Computed values

* defect chalcopyrite CdGa2Te4: Boltzmann equation in r2SCAN+rVV10 Wigner coherence term as a fraction of the total lattice thermal conductivity at room temperature (r2SCAN, Boltzmann transport) 1.17 %, lattice thermal conductivity anisotropy ratio κ_max/κ_min at room temperature (BTE, r2SCAN) 1.16, lowest directional κL at room temperature (r2SCAN, phonon BTE) 3.32 W/(m·K), mean relative phonon linewidth at room temperature (BTE, r2SCAN) 1.01 %, average lattice thermal conductivity at room temperature (r2SCAN+rVV10) 3.49 W/(m·K)